{"formula": "Ti_Mo–V_Te complex in free-standing monolayer 2H-MoTe2", "xc": "r²SCAN+rVV10", "remark": "not checked against measurements", "Eb for neutral defects (energy cost of separating the pair) [eV]": 0.46}
{"formula": "Ga on In's site beside a vacancy of Se in free-standing monolayer InSe", "xc": "r²SCAN+rVV10", "remark": "not checked against measurements", "Eb for neutral defects (energy cost of separating the pair) [eV]": -0.25}